Li₂InSn [Fm3̄m], external pressure of 2 GPa
functional: LDA
atomic volume: 18 A^3/atom

Hf₂GeSiTe₈ [Pmmm]
functional: PET-OMAD-S (machine-learned potential)
atomic volume: 30 A^3/atom